formula & space group & method & remark & result \\
\hline
Cr1 Pt10 W1 & I4/mmm, #139 & r2SCAN+rVV10 & doubtful: it includes the strain energy of another functional's geometry & formation energy from the elements -0.1 eV atom⁻¹ \\
Ba1 Cu1 Sc1 Te3 & P21/m, #11 & HISS+SOC & - & computed energy band gap 0.9 eV \\
Rb2Mg2AsBi & P4mm & HSE06 & - & computed energy band gap 1.1 eV \\
Al4NP3 & Amm2 & PBEsol on HSE06 bands + SOC & - & electron mobility (directional average, 300 K) 625.7 cm2/V·s; directionally averaged hole mobility at 300 K 93.41 cm2/V·s \\